DFT results

We ran BLYP on a (110) slab of tetragonal La₂O (lanthanum oxide) (P4/mmm) (d_slab = 5.1 Å) and found that its density of states within about 0.2 eV of the Fermi level is 0.870 states/eV per atom.

When a (001) slab of monoclinic Ti₂Nb₂C₃ (titanium niobium carbide) (C2/m) (d_slab = 5.3 Å) is calculated with WC, the density of states within about 0.2 eV of the Fermi level is 0.862 states/eV per atom.

When orthorhombic intermetallic SrZn (Pnma) is calculated with optB88-vdW, the density of states within about 0.2 eV of the Fermi level is 0.889 states/eV per atom.

When monoclinic intermetallic Ni₃Cu (C2/m) is calculated with vdW-DF2, the density of states within about 0.2 eV of the Fermi level is 1.299 states/eV per atom, the mean Fermi velocity is 2.185 10⁵ m/s, the spin polarisation near the Fermi level is -67.60 % and the largest spin moment on one atom is 0.460 μB.

We ran optPBE-vdW on a (100)-oriented tetragonal intermetallic CaSc₂Pd₂ surface (P4/mbm) (d_slab = 7.8 Å) and found that its density of states within about 0.2 eV of the Fermi level is 0.986 states/eV per atom.

When a (100)-oriented monoclinic intermetallic V₉Ir surface (C2/m) (d_slab = 12.0 Å) is calculated with HSE06, the density of states within about 0.2 eV of the Fermi level is 0.856 states/eV per atom.

When a (001)-oriented monoclinic intermetallic Ag₅Al₆ surface (C2/m) (d_slab = 13.3 Å) is calculated with HSE06 (remark: doubtful), the density of states within about 0.2 eV of the Fermi level is 0.339 states/eV per atom.

We ran r2SCAN on the (110) surface of ZnInSn (F-43m) (13.9 Å film) (remark: doubtful) and found that its density of states within about 0.2 eV of the Fermi level is 0.444 states/eV per atom.